Simulation summary

hybrid DFT (HSE06) gives In on Mg's site in MgZnO2 in Pmc21 (an ordered alloy) a r$_{min}$(In–O), charge state q = +1 of 2.04 angstrom and a Δr(In) from the lattice site, q = +1 of 0.03 angstrom.